Task: estimate the r²SCAN+rVV10 shifted to the HSE06 gap result for Cs6AuH5 (space group C2/m).
Answer: refractive index at long wavelengths 1.81, electronic permittivity 3.29, refractive index at 589 nm 1.91, birefringence at long wavelengths 0.001, birefringence at 589 nm 0.002 and Abbe number 8.9

Task: estimate the r²SCAN shifted to the HSE06 gap with spin–orbit coupling result for Bi3IrS6 (space group P2_1/m).
Answer: refractive index at long wavelengths 3.51, electronic permittivity 12.4, refractive index at 589 nm 4.14, birefringence at long wavelengths 0.255, birefringence at 589 nm 0.435 and onset of direct absorption at 1 per μm 1.29 eV

Q: What does r²SCAN+U+rVV10 shifted to the HSE06 gap give for CrSbI6 (space group C2)?
A: The refractive index at long wavelengths is 2.61, the electronic permittivity is 6.80, the refractive index at 589 nm is 3.06, the birefringence at long wavelengths is 0.110, the birefringence at 589 nm is 0.174 and the onset of direct absorption at 1 per μm is 1.65 eV.

Q: What does r²SCAN+rVV10 shifted to the HSE06 gap give for SiICl2 (space group C2/m)?
A: The refractive index at long wavelengths is 1.81, the electronic permittivity is 3.26, the refractive index at 589 nm is 1.85, the birefringence at long wavelengths is 0.206, the birefringence at 589 nm is 0.235 and the Abbe number is 27.

Task: estimate the r²SCAN+rVV10 shifted to the HSE06 gap result for C4H4B2N20 (space group P-1).
Answer: refractive index at long wavelengths 1.87, electronic permittivity 3.49, refractive index at 589 nm 1.94, birefringence at long wavelengths 0.177, birefringence at 589 nm 0.175 and Abbe number 13

Task: estimate the r²SCAN+U+rVV10 shifted to the HSE06 gap result for PbMgMnCl6 (space group P-31c).
Answer: refractive index at long wavelengths 1.89, electronic permittivity 3.56, refractive index at 589 nm 1.93, birefringence at long wavelengths 0.000, birefringence at 589 nm 0.001 and Abbe number 27

Q: What does r²SCAN shifted to the HSE06 gap give for K4TcO4 (space group C2/m)?
A: The refractive index at long wavelengths is 1.86, the electronic permittivity is 3.45, the refractive index at 589 nm is 1.94, the birefringence at long wavelengths is 0.209, the birefringence at 589 nm is 0.286 and the onset of direct absorption at 1 per μm is 2.17 eV.

Q: What does r²SCAN shifted to the HSE06 gap give for LiAgHfSe3 (space group P2_1/m)?
A: The refractive index at long wavelengths is 2.78, the electronic permittivity is 7.74, the refractive index at 589 nm is 3.44, the birefringence at long wavelengths is 0.261, the birefringence at 589 nm is 0.959 and the onset of direct absorption at 1 per μm is 2.05 eV.